Simulation summary

Bi$_{4}$CoCuO$_{8}$ (P2/c) by r²SCAN (remark: the magnetic order is undecided) -> largest atomic moment 0.92 μB, magnetisation 0.00 T, lead of parallel spins over the best other order 0.0 meV per magnetic atom
Co$_{2}$F$_{7}$NaSr (Imma) by r²SCAN -> formation energy -2.9 eV/atom
As$_{2}$BTa$_{2}$ (P$\bar{3}$m1) by r2SCAN+rVV10 -> density 10.10 g/cm³, energy above competing phases 292 meV/atom, cohesive energy 6.23 eV/atom, states at Fermi level 0.43 per eV per atom
F$_{7}$HfTb (P2$_{1}$/m) by PBE -> formation energy -3.9 eV/atom
Fe$_{2}$H$_{4}$O$_{9}$Si$_{2}$ (P1) by r2SCAN+U -> net magnetic moment 0.0 μB/atom
Ba4Cu3FeO8 (P42/mmc) by r²SCAN -> formation energy -2.0 eV/atom
IrP$_{2}$ (P2$_{1}$/c) by HSE06 -> theoretical least direct gap 2.14 eV
CoMnN$_{3}$P (Cc), element: Co by r2SCAN+U+V (U and V by linear response) -> band gap by r2SCAN+U+V 3.59 eV